DFT results

Crystal  Case  Theory  Remark  Result
slab model of the orthorhombic Pca21 Hf0.5Zr0.5O2 (001) surface (free-standing, 6 cation layers)  polar along c, Hf and Zr ordered in alternate layers, positive face with 1 adsorbed H2O minus 1 H⁺, negative face with 1 adsorbed H2O plus 1 H⁺, all per 26 Å²  HSE06 on r2SCAN+rVV10 geometries  not checked against measurements; sensitive to the arrangement of H; the k-mesh can miss a band edge  ionisation energy (polarization's positive face) 7.66 eV; ionisation energy (polarization's negative face) 6.54 eV; electron affinity (polarization's positive face) 2.24 eV; electron affinity (polarization's negative face) 1.12 eV; computed band gap (counting any surface states) 5.4 eV
a free-standing (001) film of 6 cation layers cut from polar orthorhombic (Pca21) HfO2  polar axis c, with 4 H2O taken up on each face and 1 × (H⁺ taken off on the positive face and H⁺ added on the negative face) per 26 Å² cell  HSE06 on r2SCAN+rVV10 geometries  this method missed its lab check; some molecules are loosely bound and turn easily; sensitive to the arrangement of H; the k-mesh can miss a band edge  ionisation energy (from the bulk band edge, polarization's positive face) 7.44 eV; ionisation energy (from the bulk band edge, polarization's negative face) 7.37 eV